DFT results

Crystal & Space group & Theory & Cell volume per atom [Å³/atom] \\
\hline
Mg3Al & Fm-3m & HSE06 hybrid DFT & 20.8 \\